Crystal	Symmetry	Method	Result	experimental value
TaWMoSi6	No. 8	DFT (PBEsol)	unit-cell parameter a 8.567 Å; cell parameter along the b axis 3.207 Å; c-axis lattice parameter 9.699 Å; density 8.463 g/cm^3; average distance from each atom to its closest neighbor 2.620 Å; conventional unit cell angle β 112.1 °	-
TiHf2NbSi4	Pmmm	DFT (PBEsol)	unit-cell parameter a 3.709 Å; cell parameter along the b axis 4.539 Å; c-axis lattice parameter 7.550 Å; density 7.971 g/cm^3; average distance from each atom to its closest neighbor 2.619 Å; smallest first-neighbour distance of silicon 2.579 Å	-
FePdCo2	No. 139	r2SCAN meta-GGA	unit-cell parameter a 3.662 Å; c-axis lattice parameter 7.345 Å; density 9.447 g/cm^3; average distance from each atom to its closest neighbor 2.589 Å; smallest first-neighbour distance of iron 2.589 Å; first-shell Fe bond distance (max.) 2.593 Å	-
alpha-Sn	Fd-3m	DFT-LDA	unit-cell parameter a 6.477 Å; density 5.804 g/cm^3; average distance from each atom to its closest neighbor 2.804 Å; smallest first-neighbour distance of tin 2.804 Å; first-shell Sn bond distance (max.) 2.804 Å	a = 6.489 Å (α, diamond, below 13 C), density 5.75 g/cm³ (grey tin, 293 K)